Calculated properties

Q: What does HSE06 give for substitutional palladium on the aluminum site in zinc-blende aluminum antimonide (remark: a charge may not be stable)?
A: The minimum stable charge state is -3 e.

Q: What does DD-RSH-CAM give for interstitial Ar in HfSiO4 (I41/amd) (remark: the carriers may be the host's own; a lower state may be missing; this method missed its lab check)?
A: The minimum stable charge state is -2 e.

Q: What does DD-RSH-CAM give for Mn on Mg's site in MgZnO2 (Pmc21) (an ordered alloy) (remark: this method missed its lab check)?
A: The minimum stable charge state is 0.00 e.

Task: estimate the r2SCAN+rVV10 with HSE06 band edges result for substitutional erbium on the magnesium site in Mg3CdTe4 (P-43m, no. 215) (an ordered alloy) (remark: this method missed its lab check).
Answer: minimum stable charge state -1 e

Task: estimate the r2SCAN with HSE06 band edges result for the argon interstitial in α-gallium(III) oxide (remark: the carriers may be the host's own; a lower state may be missing).
Answer: minimum stable charge state 0.00 e

Q: What does HSE06 give for substitutional gadolinium on the lead site in orthorhombic PZO (on the 4h site with 8 O neighbours at a mean 2.73 Å) (remark: this method missed its lab check)?
A: The minimum stable charge state is -1 e.

Task: estimate the HSE06 result for substitutional cerium on the molybdenum site in rhombohedral molybdenum disulphide (remark: a further charge may be stable; not checked against measurements).
Answer: minimum stable charge state -2 e

Q: What does DD-RSH-CAM give for interstitial Ta in Zn4SeS3 (P-43m) (an ordered alloy) (remark: a lower state may be missing; this method missed its lab check)?
A: The minimum stable charge state is -1 e.